DFT results

## polar orthorhombic HfO₂ (Pca2₁, #29), nearest-neighbor Sc_Hf–Ta_Hf pair, charge -1, spin 1/2, about C1 symmetry, nucleus: O with 1 Ta at 2.04 Å and 2 Hf at 2.11 to 2.14 Å, 2.04 Å from the atom with the most spin
DD-PBE0 on HSE06 geometries results
remark: the electron may be partly the host's own
isotropic ¹⁷O hyperfine constant A_iso: 3.59 MHz
anisotropic ¹⁷O hyperfine coupling constant b (A∥ = a + 2b): -4.33 MHz
C_Q(¹⁷O): 2.63 MHz
N↑ − N↓ in the atom's Voronoi cell: 0.045 electrons

## corundum (Al₂O₃), Pt_Al center, charge -2, spin 1/2, about C1 symmetry, nucleus: O with 4 Al at 1.86 to 2.01 Å, 2.9 Å from the atom with the most spin
DD-PBE0 on HSE06 geometries results
remark: this charge is never the stable one
isotropic ¹⁷O hyperfine constant A_iso: -19.0 MHz
anisotropic ¹⁷O hyperfine coupling constant b (A∥ = a + 2b): -3.42 MHz
C_Q(¹⁷O): 2.38 MHz
N↑ − N↓ in the atom's Voronoi cell: 0.029 electrons